DFT results

Formula, Symmetry, Case, Theory, Remark, Magnitude of the largest atomic orbital magnetic moment [μ_B]
nickel trifluoride (NiF₃), No. 221, with the lattice vectors of TiF₃, r2SCAN+SOC, -, 0.104
VTe2, P-3m1, +2.4% shear strain between [1-100] and [0001], r2SCAN+SOC, -, 0.022
ordered MgMnSi₀.₇₅Ge₀.₂₅, No. 107, uniaxial strain ∥ [110]: +1.5%, PBEsol+SOC, not the ground state, 0.024